First-principles data

DFT (LDA) gives CaO6RuSr2 [I4/m, no. 87] (-2.4% biaxial strain in (001), no Poisson relaxation) a net moment of 0.16 μB per atom.

DFT-PBEsol predicts that NbTe4Ti2 [C2/m, no. 12] has a net moment of 0.09 μB per atom.

DFT-HSE06 gives CuFePd2 [I4/mmm, no. 139] (spin-parallel state) a net moment of 1.02 μB per atom.

DFT-PBEsol gives C6Cu3FeN6 [P-31m, no. 162] a net moment of 0.06 μB per atom.